Computed values

Task: estimate the PET-MAD-S 1.6 (machine-learned potential) result for Ag substituting for Ir in D019 WIr3 in P63/mmc (1 in 18).
Answer: substitution energy 2.2 eV

Task: estimate the PET-MAD-S 1.6 (machine-learned potential) result for Ti$_{2}$Se$_{3}$ in No. 148.
Answer: bulk modulus 66 GPa

Task: estimate the GGA-PBEsol result for neutral vanadium on the Mo site (site 1 of 4) in V$_{3}$Mo$_{5}$N$_{8}$ in No. 10 (simulation box of 32 atoms).
Answer: density of states within about 0.4 eV of the Fermi level 0.363 states/eV per atom

Q: What does HSE06 hybrid DFT give for the (11-20) surface of Sr2Ni3 in P-3m1 (8.1 Å film)?
A: The density of states within about 0.2 eV of the Fermi level is 0.579 states/eV per atom.

Q: What does HSE06 hybrid DFT give for an As substitutional on Ta ($\mathrm{As_{Ta}}$) in TaPd in No. 129 (sublattice concentration 1/16)?
A: The density of states within about 0.4 eV of the Fermi level is 0.359 states/eV per atom.

Task: estimate the MACE-MPA-0 (machine-learned potential) result for a Mo substitutional on Nb ($\mathrm{Mo_{Nb}}$) (3-fold site) in NbN in No. 189 (sublattice concentration 1/18).
Answer: substitution energy 1.0 eV

Task: estimate the r2SCAN meta-GGA result for the (100) NbMo surface in No. 129 (4.5 Å thick film).
Answer: density of states within about 0.2 eV of the Fermi level 1.052 states/eV per atom

Q: What does PET-OMat-S (machine-learned potential) give for ordered GeS$_{0.2}$Se$_{0.6}$Te$_{0.2}$ in No. 160?
A: The lowest optical phonon at the zone centre (negative if imaginary) is 33.33 cm⁻¹.